Simulation summary

Compound; Symmetry; System; Method; Remark; Average electron effective mass [m0]; experiment
Ti3Br2Cl4; P3m1; -; DFT-LDA; -; 1.30; -
KTaO3; Pm-3m; +2% biaxial strain in the (110) plane, other dimensions held; DFT (r2SCAN); -; 0.43; unstrained KTaO3 (perovskite, Pm-3m): electron mass 0.8 m_e (density-of-states, Seebeck coefficient)
Ag2MnWO6; R3; -; LAK; -; 2.98; -
NaMg3CdP3; Pmm2; -; mBEEF; -; 0.41; -
pyrochlore In2Si2O7; -; +1% biaxial strain in the (001) plane; DFT (PBEsol); -; 0.27; -
CsKGe2As2; P3m1; -; rSCAN; -; 0.19; -
C5H5Cl3Ti; P21/m; at 1.5 GPa; DFT (r2SCAN); doubtful: the cell may not be fully relaxed; 4.12; -
Mg4SnTe5; Imm2; -; DFT (r2SCAN); -; 0.70; -
LiH4PCO3; P21/c; -1.2% uniaxial strain along [010]; r²SCAN+D3(BJ)-ATM; -; 0.61; -
Na4In4As3P; P1; -; DFT (r2SCAN); doubtful; 0.13; -
Pb4Sb6S13; P1; at 0.5 GPa; HISS+SOC; -; 0.34; -
β-V2O5; -; +1% uniaxial strain along [010]; r²SCAN+D3(BJ); doubtful; 1.12; -
Mg3Zn3S4Se2; P3m1; +1% uniaxial strain along [1-100]; DFT (PBEsol); -; 0.18; -
LiSnCl3; Pm; -; DFT (PBEsol); -; 0.71; -
Sc2TaNbO8; P2; -; optB88-vdW; -; 2.01; -
C14H4I6N4; P-1; -; optPBE-vdW; doubtful; 5.46; -
In2Ga5PAs6; R3m; -; DFT (r2SCAN); -; 0.04; -
Pb2Zn3Se3Te2; R3m; at 1 GPa; DFT (r2SCAN); -; 0.65; -
BaSn2Te3; P-3m1; P3m1 order with 33% unlike pairs; DFT (PBEsol); -; 0.22; -
Ag2CdSiSe3Te; Cm; at 1.5 GPa; hybrid DFT (HSE06); -; 0.14; -
In3Al4As6Sb; Imm2; -; DFT (r2SCAN); -; 0.08; -
CTe2; R-3m; -; rVV10; doubtful; 1.00; -
Rb3KIn4P4H4; R3m; -; hybrid DFT (HSE06); -; 0.16; -
TiO2(B); C2/m; +4.5% shear strain between [001] and [010]; GFN1-xTB (tight binding); doubtful; 2.45; unstrained TiO2 (anatase, I41/amd): electron mass 1 m_e (smallest effective mass, slightly oxygen-deficient)
Lu2SSe2; Immm; -1% uniaxial strain along [001]; mTASK; -; 0.41; -
GeTiO3; P4mm; at 8 GPa; hybrid DFT (HSE06); -; 0.36; -
SrMgS2; Pmmn; -; TASK; -; 0.50; -
LaScAl2O6; Imm2; -; DFT (PBEsol); -; 1.59; -
ZrSSe; Pmn2_1; -; EV93; -; 1.10; -
Hf3S5Te; P31m; -; SG4; -; 0.55; -
CH4P2O; P-42_1m; at 3 GPa; optB88-vdW; -; 1.04; -
PbSe; Cmcm; on the lattice of PbS; vdW-DF-C09; -; 0.16; unstrained PbSe (Fm-3m): electron mass 0.3 m_e (average weighted mass)